LDA run on ordered Si0.5Ge2.5N4 [#6], biaxial ε_∥ = +1.5%, (001) plane finished: mean atomic volume = 12.1 A^3/atom
GGA-PBEsol run on FeRuSr2O6 [#123], +0.75% [110] uniaxial strain finished: unit-cell parameter a = 5.528 Å, c-axis length = 3.790 Å, theoretical density = 6.140 g/cm³, ⟨d_NN⟩ = 2.078 Å, shortest center-to-vertex distance in the Sr coordination polyhedron = 2.715 Å, largest Sr–ligand distance in the first coordination shell = 2.764 Å